When ZrIBr2 in Cmcm is calculated with vdW-DF2, the energy of formation is -1.64 eV/atom.